First-principles data

intermetallic Ca₂PtAu (Amm2, No. 38), Na dopant on a Ca site (NaCa) (next to 4 Au and 3 Pt), 1-in-12 replacement by DFT-r2SCAN → substitutional energy 1.26 eV
titanium tin selenide (TiSnSe₄) (P3̄m1, No. 164), Ta dopant on a Ti site (TaTi), 1-in-6 replacement by HSE06+D3(BJ) → substitutional energy 1.37 eV
intermetallic Ir₅Co₃ (Cmmm, No. 65), Al dopant on a Co site (AlCo) (next to 4 Co and 8 Ir), 1-in-12 replacement by DFT-r2SCAN → substitutional energy -1.49 eV
intermetallic CaCoGa₄ (P2₁/m, No. 11), Ir dopant on a Co site (IrCo), 1-in-4 replacement by r2SCAN+rVV10 → substitutional energy -0.98 eV
lanthanum yttrium selenide (La₄YSe₅) (I4/mmm, No. 139), Cl dopant on a Se site (ClSe) (next to 6 La), 1-in-25 replacement by mBEEF (remark: doubtful: it includes the strain energy of another functional's geometry) → substitutional energy 0.73 eV
francium cadmium chloride (FrCdCl₃) (P6₃/mmc, No. 194), Se dopant on a Cl site (SeCl), 1-in-18 replacement by DFT-PBEsol → substitutional energy 2.77 eV
rhodium cobalt nitride (RhCo₃N) (Pm3̄m, No. 221), O dopant on a N site (ON), 1-in-8 replacement by DFT-PBEsol → substitutional energy -0.74 eV
gallium aluminum phosphide (Ga₅AlP₆) (Pmm2, No. 25), Si dopant on a P site (SiP) (site 1 of 4), 1-in-12 replacement by SevenNet-0 (machine-learned potential) → substitutional energy 1.54 eV